First-principles data

hybrid DFT (HSE06) gives interstitial H next to interstitial O in beta-Ga2O3 [C2/m] (in its lowest form at each charge) (remark: not checked against measurements) an E_f(strained) − E_f(unstrained) for q = +1 at EF = E_VBM, hydrostatic ΔV/V0 = -1.5% of 188 meV, an E_f(strained) − E_f(unstrained) for q = +1 at EF = E_VBM, hydrostatic ΔV/V0 = +1.5% of -182 meV, a formation enthalpy change of the defect in charge state +1 with -2% equibiaxial strain in the (001) plane, Fermi energy at the valence-band edge of 396 meV, a formation enthalpy change of the defect in charge state +1 with +2% equibiaxial strain in the (001) plane, Fermi energy at the valence-band edge of -259 meV, a ΔE^f (q = +1, EF = Ev, σ ∥ [100], ε = -1%) of 18 meV and a ΔE^f (q = +1, EF = Ev, σ ∥ [100], ε = +1%) of -16 meV.
hybrid DFT (HSE06) gives Al on Zn's site next to a vacancy of Zn in wurtzite ZnO [P63mc] (in its lowest form at each charge) (remark: not checked against measurements) an E_f(strained) − E_f(unstrained) for q = -1 at EF = E_VBM, hydrostatic ΔV/V0 = -1.5% of -47 meV, an E_f(strained) − E_f(unstrained) for q = -1 at EF = E_VBM, hydrostatic ΔV/V0 = +1.5% of 30 meV, a formation enthalpy change of the defect in charge state -1 with -2% equibiaxial strain in the (001) plane, Fermi energy at the valence-band edge of -61 meV, a formation enthalpy change of the defect in charge state -1 with +2% equibiaxial strain in the (001) plane, Fermi energy at the valence-band edge of -24 meV, a formation enthalpy change of the defect in charge state -1 with uniaxial loading along [100] to -1% strain, preferred orientation, Fermi energy at the valence-band edge of -29 meV and a formation enthalpy change of the defect in charge state -1 with uniaxial loading along [100] to +1% strain, preferred orientation, Fermi energy at the valence-band edge of -27 meV.
DFT (PBEsol) predicts that Mo_Al in L12 Al3Sc (remark: not checked against measurements) has a change in defect formation energy at -1.5% volumetric strain under hydrostatic deformation of 19 meV, a change in defect formation energy at +1.5% volumetric strain under hydrostatic deformation of -18 meV, a strain-induced change in formation energy for the most favourable defect orientation, (001) biaxial strain of -2% of -59 meV, a strain-induced change in formation energy for the most favourable defect orientation, (001) biaxial strain of +2% of -88 meV, a strain-induced shift in formation energy for the lowest-energy defect orientation, uniaxial stress along [100], -1% strain of -12 meV and a strain-induced shift in formation energy for the lowest-energy defect orientation, uniaxial stress along [100], +1% strain of -43 meV.
hybrid DFT (HSE06) predicts that Ge on Zr's site next to interstitial O in monoclinic ZrO2 [P21/c] (in its lowest form at each charge) (remark: not checked against measurements) has a ΔEf (q = 0) at a hydrostatic volume change ΔV/V0 = -1.5% of 144 meV, a ΔEf (q = 0) at a hydrostatic volume change ΔV/V0 = +1.5% of -138 meV, a formation energy at -2% (001) biaxial strain relative to the unstrained crystal, q = 0 of -79 meV, a formation energy at +2% (001) biaxial strain relative to the unstrained crystal, q = 0 of -112 meV, a ΔE^f (q = 0, σ ∥ [100], ε = -1%) of -22 meV and a ΔE^f (q = 0, σ ∥ [100], ε = +1%) of 28 meV.
DFT (PBEsol) predicts that Ga on Ir's site in fcc Ir [Fm-3m] (remark: this method missed its lab check) has a change in defect formation energy at -1.5% volumetric strain under hydrostatic deformation of -3 meV, a change in defect formation energy at +1.5% volumetric strain under hydrostatic deformation of -4 meV, a change in defect formation energy at -2% biaxial strain in the (111) plane of -48 meV, a change in defect formation energy at +2% biaxial strain in the (111) plane of -48 meV, a ΔE^f (σ ∥ [100], ε = -1%) of -5 meV and a ΔE^f (σ ∥ [100], ε = +1%) of -6 meV.
hybrid DFT (HSE06) gives the Sn_Si–N_i complex in Si-I (in its lowest form at each charge) an E_f(strained) − E_f(unstrained) for q = +1 at EF = E_VBM, hydrostatic ΔV/V0 = -1.5% of 159 meV, an E_f(strained) − E_f(unstrained) for q = +1 at EF = E_VBM, hydrostatic ΔV/V0 = +1.5% of -155 meV, an E_f(ε) − E_f(0) for charge state q = +1 with EF at the VBM, biaxial strain ε = -2% in the (001) plane, most favorable orientation of 1 meV, an E_f(ε) − E_f(0) for charge state q = +1 with EF at the VBM, biaxial strain ε = +2% in the (001) plane, most favorable orientation of -269 meV, a formation enthalpy change of the defect in charge state +1 with uniaxial loading along [110] to -1% strain, preferred orientation, Fermi energy at the valence-band edge of -29 meV and a formation enthalpy change of the defect in charge state +1 with uniaxial loading along [110] to +1% strain, preferred orientation, Fermi energy at the valence-band edge of -93 meV.
hybrid DFT (HSE06) predicts that F_O in wurtzite BeO [No. 186] (in its lowest form at each charge) (remark: not checked against measurements) has an E_f(strained) − E_f(unstrained) for q = +1 at EF = E_VBM, hydrostatic ΔV/V0 = -1.5% of 44 meV, an E_f(strained) − E_f(unstrained) for q = +1 at EF = E_VBM, hydrostatic ΔV/V0 = +1.5% of -46 meV, a formation enthalpy change of the defect in charge state +1 with -2% equibiaxial strain in the (001) plane, Fermi energy at the valence-band edge of 106 meV, a formation enthalpy change of the defect in charge state +1 with +2% equibiaxial strain in the (001) plane, Fermi energy at the valence-band edge of -17 meV, a formation enthalpy change of the defect in charge state +1 with uniaxial loading along [100] to -1% strain, preferred orientation, Fermi energy at the valence-band edge of 15 meV and a formation enthalpy change of the defect in charge state +1 with uniaxial loading along [100] to +1% strain, preferred orientation, Fermi energy at the valence-band edge of -1 meV.
hybrid DFT (HSE06) gives the F_i–O_i complex in diamond-cubic Ge [No. 227] (in its lowest form at each charge) an E_f(strained) − E_f(unstrained) for q = +1 at EF = E_VBM, hydrostatic ΔV/V0 = -1.5% of 177 meV, an E_f(strained) − E_f(unstrained) for q = +1 at EF = E_VBM, hydrostatic ΔV/V0 = +1.5% of -174 meV, an E_f(ε) − E_f(0) for charge state q = +1 with EF at the VBM, biaxial strain ε = -2% in the (001) plane, most favorable orientation of 383 meV, an E_f(ε) − E_f(0) for charge state q = +1 with EF at the VBM, biaxial strain ε = +2% in the (001) plane, most favorable orientation of -141 meV, a formation enthalpy change of the defect in charge state +1 with uniaxial loading along [110] to -1% strain, preferred orientation, Fermi energy at the valence-band edge of 97 meV and a formation enthalpy change of the defect in charge state +1 with uniaxial loading along [110] to +1% strain, preferred orientation, Fermi energy at the valence-band edge of -69 meV.